BaAl2TiO6 (space group I-42m) | r²SCAN | hole effective mass (harmonic mean over directions): 1.189 m₀
rhombohedral Ga2NAs (space group R3m, rhombohedral), +1.6% biaxial strain in the (0001) plane, other dimensions held | PBEsol | average DOS within approximately ±0.2 eV of the Fermi level: 0.132 states/eV per atom | strain energy: 5.581 meV atom⁻¹ | mean in-plane normal stress in the tension-positive convention: 3.235 GPa